According to r²SCAN molecular dynamics, the recoil ejection of OH from the surface of hydroxylated α-Al2O3(1-102), with 4.1 terminal OH and 4.1 bridging OH per nm² (kick along the outward normal to the group OH as a whole, which has 1 O-Al bond to the surface and whose O lies 0.75 Å below the highest atom, 1.22 nm² cell at 0 K, one trajectory after a recoil of 6.946 eV) has a greatest force pulling the OH back of 3.45 eV/Å, a rise of the OH at the greatest force of 0.54 Å, an angle of its flight from the normal (as the OH comes clear) of 3 degrees, a kinetic energy of its lateral motion (as the OH comes clear) of 0.00 eV, a kinetic energy of its rotation and vibration (as the OH comes clear) of 0.02 eV and a kinetic energy of the slab (as the OH comes clear) of 0.25 eV.